| formula | case | theory | remark | result |
|---|---|---|---|---|
| ZnO (P63mc) with P on 6.25% of the Zn sites (2.6×10²¹ cm⁻³) | periodic array of neutral dopants, at the undoped r2SCAN lattice, site symmetry m, no spin-orbit coupling | TASK on r2SCAN geometries | the same calculation in HSE06 missed its lab check; the Fermi level is uncertain | Fermi level above the valence band edge 3.749 eV; rise of the absorption edge 1.918 eV |
| pristine InP (110) facet | F atom (bonded to P of the surface) of reacted ClF3 (split into Cl (on In and P), 2 × F (on In) and F (on P)), adsorbate coverage of 0.68 per nm² | r2SCAN ΔSCF on r2SCAN+rVV10 geometries | not checked against measurements; other products may be lower | core-level F 1s binding-energy shift (relative to F bonded to Cl in gaseous ClF3, a mean over 3 such atoms) -1.91 eV; initial-state part of the F 1s shift (relative to F bonded to Cl in gaseous ClF3, a mean over 3 such atoms) -0.36 eV; final-state (screening) part of the F 1s shift (relative to F bonded to Cl in gaseous ClF3, a mean over 3 such atoms) -1.55 eV |
| reaction Ni(Me-amd)2* → Ni(CH3NC(CH3)NCH2)(Me-amd)* + H* on Ni/Si-terminated NiSi(111) precovered with 2.6 H per nm² | 1.54 nm² cell, Me-amd: N,N'-dimethylacetamidinate | rev-vdW-DF2 | - | C-H distance in the transition state (breaking bond) 1.66 Å; magnitude of the transition state's imaginary frequency (rigid slab) 760 cm-1; net Bader charge on the adsorbate in the transition state -1.55 e; zero-point correction to the forward barrier -0.16 eV |
| amorphous phase of In-Ga-Zn-O with 4:1:1 cation stoichiometry | In atom (bonded to 5 O at 2.10 to 2.22 Å), defect-free, melt-quenched sample 6 | LAK on r2SCAN geometries | such values missed their lab check, which had only other elements; a learned potential made the glass | quadrupole coupling C_Q of ¹¹⁵In 301 MHz |